crystal  symmetry  functional  result
Sc$_4$YZn$_5$  P4/mmm, #123  r²SCAN  real dielectric function ε$_1$(633 nm) 1.9; ε$_2$ at 633 nm 17
AsPd$_2$Sc$_5$  I4/mcm, #140  r²SCAN  absorption cross section per unit volume of a small sphere in water from 400 to 700 nm 21 μm²/μm³; absorption cross section per unit volume of a small sphere in water from 700 to 1350 nm 5.9 μm²/μm³
La$_3$PdRu$_2$  P4/mmm, #123  r²SCAN  interband part of Im ε(ω) at a photon energy of 0.5 eV 69; interband part of Im ε(ω) at a photon energy of 0.75 eV 42; interband part of Im ε(ω) at a photon energy of 1 eV 32; interband part of Im ε(ω) at a photon energy of 1.25 eV 27; interband part of Im ε(ω) at a photon energy of 1.5 eV 28; interband part of Im ε(ω) at a photon energy of 2 eV 21
Co$_6$MoW  Pmm2, #25  r²SCAN  formation energy per atom 0.11 eV atom⁻¹
Cu5Si  Amm2  r²SCAN  N(E$_F$) 0.26 per eV per atom
Rh$_5$V$_2$W  Pbam, #55  r²SCAN  Drude plasma energy ħΩ_p 4.44 eV; root-mean-square Fermi velocity 4.07 ×10⁵ m/s; ρλ 11.0 ×10⁻¹⁶ Ω m²; minimum plasma energy ħω_p 3.80 eV; max. plasma freq. 4.88 eV; product of resistivity and electron mean free path along the most favourable axis 9.17 ×10⁻¹⁶ Ω m²
BaPtNpO6  P312  r²SCAN  Np 5f electron count per atom (filled states) 3.6; normalized first moment of the occupied Np 5f projected density of states about the VBM -1.66 eV; O 2p electron count per atom (filled states) 4.7; normalized first moment of the occupied O 2p projected density of states about the VBM -3.04 eV
Cu$_4$ScZn  F-43m, #216  r²SCAN  unscreened free-electron (Drude) plasma energy 4.67 eV; lowest plasmon excitation energy 12.54 eV; LSPR quality factor −ε′/ε″ (λ = 633 nm) 0.52; solar absorptance of an opaque sample 36 %; luminous transmittance of a 10 nm thick film 23 %; average imaginary part of the interband relative permittivity (800–2500 nm) 40
Co$_2$InSc$_6$  Immm, #71  r²SCAN  mean Bader basin volume V$_{Bader}$ of Sc 15.3 Å³; mean Bader basin volume V$_{Bader}$ of Co 25.6 Å³; mean Bader basin volume V$_{Bader}$ of In 40.1 Å³
MgO$_7$P$_2$Sn  P-1, #2  r²SCAN  magnesium electric field gradient (V$_{zz}$) 1.19 ×10²¹ V/m²; (V$_{xx}$ − V$_{yy}$)/V$_{zz}$ at the Mg site 0.34; magnitude of C$_Q$(Mg) 5.73 MHz; highest NQR transition frequency for Mg 1.68 MHz; tin electric field gradient (V$_{zz}$) -21.9 ×10²¹ V/m²; (V$_{xx}$ − V$_{yy}$)/V$_{zz}$ at the Sn site 0.85
TaCr2Pt8  Immm  r²SCAN  volume per atom 15.8 Å³ per atom
Cu$_4$PdYb  F-43m, #216  r²SCAN  Cu 3d electron count per atom (filled states) 9.7; DOS-weighted average of E − E$_F$ over occupied Cu 3d states -3.14 eV
AuGaTe$_2$  P1, #1  r2SCAN+rVV10  formation energy per atom -0.17 eV atom⁻¹
AlC$_2$GeTa$_4$  P-6m2, #187  r²SCAN  (ρλ)_max (worst transport axis) 63.3 ×10⁻¹⁶ Ω m²
Ac$_2$Au$_4$Si$_3$Zn  P-4m2, #115  r²SCAN  nearest-neighbour bond length d(Au–Si) 2.52 Å; nearest-neighbour bond length d(Au–Zn) 2.60 Å; nearest-neighbour bond length d(Ac–Si) 3.39 Å
IrNiPt  P4/nmm, #129  r²SCAN  interband part of Im ε(ω) at a photon energy of 3 eV 13; interband part of Im ε(ω) at a photon energy of 5 eV 5.3